Q: What does TPSS give for Heusler MnPd2Ge in Fm-3m?
A: The mean density of states in a window of roughly ±0.2 eV centred on EF is 0.470 states/eV per atom, the Fermi velocity averaged over the Fermi surface is 5.943 10⁵ m/s, the spin polarization near the Fermi level is -9.94 % and the largest atomic spin magnetic moment is 3.788 μ_B.

Task: estimate the revTPSS result for Ti3MoN2 in Imm2 (-1.5% uniaxial strain along [001]).
Answer: mean density of states in a window of roughly ±0.2 eV centred on EF 0.686 states/eV per atom

Task: estimate the GGA-PBE result for NbZr2O6 in I4/mmm, No. 139.
Answer: mean density of states in a window of roughly ±0.2 eV centred on EF 0.518 states/eV per atom

Task: estimate the GGA-PBE result for HfNiGe2 in Pmc21, No. 26 ((001) in-plane biaxial strain of +1%).
Answer: mean density of states in a window of roughly ±0.2 eV centred on EF 0.559 states/eV per atom, strain energy 1.679 meV per atom and mean in-plane stress σ∥ (positive = tensile) 1.546 GPa

Q: What does GGA-PBEsol give for L12 ScPd3 in Pm-3m?
A: The mean density of states in a window of roughly ±0.2 eV centred on EF is 0.727 states/eV per atom, the Fermi velocity averaged over the Fermi surface is 3.529 10⁵ m/s, the Hill-averaged shear modulus GH is 71.34 GPa, the VRH-averaged elastic modulus E is 187.6 GPa, the elastic constant C11 is 229.2 GPa and the elastic constant C12 is 138.6 GPa.

Task: estimate the GGA-PBE result for In2NAs in R3m.
Answer: mean density of states in a window of roughly ±0.2 eV centred on EF 0.118 states/eV per atom

Q: What does GGA-PBEsol give for WAl3 in I4/mmm?
A: The mean density of states in a window of roughly ±0.2 eV centred on EF is 0.666 states/eV per atom.

Task: estimate the rev-vdW-DF2 result for SnReS3Se in P3m1.
Answer: mean density of states in a window of roughly ±0.2 eV centred on EF 0.417 states/eV per atom, spin polarization near the Fermi level 62.73 % and largest atomic spin magnetic moment 0.797 μ_B